Formula; Space group; Method; Average QTAIM charge of La [e]; Average QTAIM charge of Ni [e]; Average QTAIM charge of Pt [e]; Average QTAIM charge of Zn [e]
hexagonal Zn3Pt2NiLa3; No. 189; r²SCAN; 1.46; -0.78; -1.55; -0.17